Computed values

Task: estimate the rev-vdW-DF2 result for the elementary step NbCl₅* → NbCl₄* + Cl* on the Cl-precovered (7.8 per nm²) Si-terminated NbSi₂(101̄2) surface (cell cross-section 1.53 nm^2) (remark: the layer has a lower arrangement that the search missed; the saddle has no imaginary mode on a rigid slab; the surface itself rearranges; the layer rearranges into a higher form than its reference, and a lower one may exist).
Answer: dTS(Nb-Cl), breaking bond 3.32 Å, q_ads(TS), net Bader charge -1.10 e and change in forward activation energy on including zero-point energy 0.02 eV